{"compound": "product complex of Nb(N(CH3)2)5 + N2H4 → Nb(N(CH3)2)4(NH2NH) + HN(CH3)2 (gas-phase protolysis)", "system": "singlet state", "method": "ωB97X-D3(BJ)", "r(H–N) for the bond made in the reaction [angstrom]": 1.03, "Mayer bond order for the hydrogen–nitrogen bond established in the course of the reaction": 0.90}
{"compound": "Pt(CH2)(CH3)2Cp adsorbed on Pt(111)", "method": "RPBE//rev-vdW-DF2", "remark": "the same calculation in rev-vdW-DF2 missed its lab check; an adsorbate's ring lies on the surface, and has nearly left its metal; some starts fell apart, so it may be short-lived", "ΔEf (vs. Pt(s), CH4(g), H2(g)) [eV]": 10.05}